DFT results

Task: estimate the r²SCAN with half a core hole result for an O atom (neighbours Zn at 2.01 Å (which has 5 O), In at 2.11 Å (5 O), In at 2.17 Å (6 O), In at 2.26 Å (6 O)) in amorphous indium gallium zinc oxide with an atomic ratio of In:Ga:Zn = 3:2:1 (sample 6, generated by quenching, no defect introduced, smeared by 1 eV, energy axis anchored to the peak position measured for ZnO) (remark: not checked against measurements; a learned potential made the glass).
Answer: O K-edge σ_abs at peak 1 of 3 0.72 Mb, O K-edge XAS peak cross-section (peak 2 of 3) 1.17 Mb and O K-edge NEXAFS cross section at the 3rd of 3 maxima 0.54 Mb